When LaAgNb2O7 [I-4m2] is calculated with DFT (r2SCAN), the electrons per atom (filled shells, Nb 4d) is 2.5, the band centre from the valence band top (filled shells, Nb 4d) is -4.50 eV, the electrons per atom (filled shells, O 2p) is 4.8 and the band centre from the valence band top (filled shells, O 2p) is -3.05 eV. We ran DFT (r2SCAN) on Sr₂GeAsN [P2₁/m] and found that its electrons per atom (filled shells, As 4p) is 4.2, its band centre from the valence band top (filled shells, As 4p) is -2.61 eV, its electrons per atom (filled shells, N 2p) is 4.6 and its band centre from the valence band top (filled shells, N 2p) is -2.99 eV.